DFT results

MoCrAl [I4mm], (110) surface, 8.7 Å film; DFT-PBE (remark: doubtful: it includes the strain energy of another functional's geometry); surface formation energy 2.18 J/m^2
NiTi [P21/m], (010) surface, 7.9 Å film; DFT-PBEsol; mean nearest-neighbour distance 2.428 Å; film thickness measured between the outermost atomic centers 5.827 Å; shortest interatomic contact 2.426 Å
Mg$_6$As$_2$BiSb [Fmm2, no. 42]; PET-MAD-S 1.6 (machine-learned potential); V/N 26.7 A^3/atom
CuS2 [Pa-3]; DFT (LDA); density of states within about 0.4 eV of the Fermi energy 0.492 states/eV per atom